Q: What does LAK on r²SCAN geometries give for an H atom (neighbours In at 1.74 Å (which has 4 O); nearest O at 2.63 and 3.11 Å; H at 1.71 Å) at two interstitial H from a split H2 (charge 0; as one H on metal and a hydroxyl; the metals nearest to either H are In at 1.7 Å, Zn at 2.4 Å, Zn at 2.4 Å, In at 2.8 Å and Zn at 3.4 Å) in amorphous InGaZnO4 with a low mass density of 4.75 g cm⁻³ (remark: such values missed their lab check, which had only other elements; a learned potential made the glass; the structure isn't a minimum in HSE06)?
A: The electric quadrupole coupling constant C_Q of the ²H nucleus is 0.061 MHz and the quadrupole asymmetry parameter η is 0.14.

Q: What does LAK on r²SCAN geometries give for an H atom (neighbours Ga at 1.54 Å (which has 3 O); nearest O at 2.76 and 2.77 Å) at an O vacancy holding one H (charge +1; as H on metal; the missing O was bonded to 2 Ga and 1 Zn; nearest metals Ga at 1.8 Å, Ga at 2.7 Å, Zn at 3.0 Å, Zn at 3.5 Å and Ga at 3.6 Å) in amorphous GaZnO_x (Ga/Zn = 1/1) (remark: such values missed their lab check, which had only other elements; a learned potential made the glass)?
A: The electric quadrupole coupling constant C_Q of the ²H nucleus is 0.081 MHz and the quadrupole asymmetry parameter η is 0.04.

Task: estimate the HSE06 on r²SCAN geometries result for an H atom (neighbours In at 1.84 Å (which has 5 O), In at 2.00 Å (4 O); nearest O at 2.65 and 2.71 Å) at an O vacancy holding two H (charge 0; as two H on metals; the missing O was bonded to 2 In and 2 Zn; nearest metals Zn at 1.9 Å, In at 2.4 Å, Zn at 2.6 Å, In at 2.8 Å and Zn at 3.0 Å) in amorphous InZnO_x (In/Zn = 1/2) (remark: such values missed their lab check, which had only other elements; a learned potential made the glass).
Answer: electric quadrupole coupling constant C_Q of the ²H nucleus 0.065 MHz and quadrupole asymmetry parameter η 0.12

Q: What does DFT (r2SCAN) give for an H atom (of a hydroxyl; nearest O at 1.008 and 1.56 Å; its O has Zn at 1.99 Å (which has 4 O), Zn at 2.00 Å (5 O), Zn at 2.07 Å (5 O)) at interstitial H (charge +1; as a hydroxyl; nearest metals Zn at 2.4 Å, Zn at 2.5 Å, Zn at 2.5 Å, Zn at 2.6 Å and Zn at 2.8 Å) in amorphous Ga-Zn oxide (Ga:Zn = 1:5) (remark: such values missed their lab check, which had only other elements; a learned potential made the glass; includes a lasting rearrangement of the glass)?
A: The electric quadrupole coupling constant C_Q of the ²H nucleus is 0.171 MHz and the quadrupole asymmetry parameter η is 0.04.